First-principles data

[HSE06] Cu2GaBS4 [I-4, no. 82]: calculated minimum direct energy gap = 3.08 eV, calculated band gap with SOC = 3.07 eV